DFT results

We ran RPBE ΔSCF on r²SCAN+rVV10 geometries on a Ta atom (bonded to 5 Cl, and to O of the surface) of intact adsorbed TaCl5 on (0001) face of ruthenium with 25% of its hcp hollows filled by oxygen in a 2×2 superstructure (areal coverage of 0.99 per square nanometer) (remark: not checked against measurements; less sure for a transition metal in a compound) and found that its Ta 4f7/2 CLS relative to Ta coordinated to 5 Cl in an isolated TaCl$_{5}$ molecule, with the pre-adsorption surface work function added is -3.80 eV.
We ran RPBE ΔSCF on r²SCAN+rVV10 geometries on a surface Ta atom (bonded to 5 N and H, and to C of the adsorbate; 0.7 Å below the adsorbate-free surface's top heavy atom) beside intact adsorbed SiMe3(NHSiMe3) on clean, distorted cubic TaN(100) surface (areal coverage of 0.65 per square nanometer) (remark: its lab check passed, but had no case like this; the thin slab distorts; the surface is metastable, as it has a lower form; the slab is probably too thin, so it may be 0.4 eV off; at best metastable, as a reacted form is lower) and found that its Ta 4f7/2 core-level shift with respect to the substrate line is -0.18 eV.
When a Ta atom (in C10H28N5Ta; bonded to 5 N, and to O of the surface) of reacted Ta(NMe2)5 (split into C10H28N5Ta (on Ir and O) and 2 × H (on Ir)) on Ir(111), with a quarter layer of O in fcc hollows (2×2) (coverage 0.98 per nm²) is calculated with RPBE ΔSCF on r²SCAN+rVV10 geometries (remark: not checked against measurements; other products may be lower; less sure for a transition metal in a compound), the core-level Ta 4f7/2 binding-energy shift (relative to Ta bonded to 5 N in gaseous Ta(NMe2)5, after adding the adsorbate-free surface's work function) is 0.53 eV.
We ran r²SCAN ΔSCF on r²SCAN+rVV10 geometries on a Ta atom (bonded to 5 F, and to O of the surface) of intact adsorbed TaF5 on hydroxylated alpha-phase Al$_{2}$O$_{3}$ (0001) with 15.3 × 10¹⁴ bridging OH groups per cm² (areal coverage of 0.73 per square nanometer) (remark: not checked against measurements; a bond of the surface opens; less sure, as electrons probably drifted into a level that the hole pulls down; less sure for a transition metal in a compound) and found that its Ta 4f7/2 chemical shift referenced to the tantalum atom bonded to 5 F in the free TaF$_{5}$ molecule is -3.23 eV and its core-hole screening part of the Ta 4f7/2 CLS relative to Ta coordinated to 5 F in an isolated TaF$_{5}$ molecule is -1.66 eV.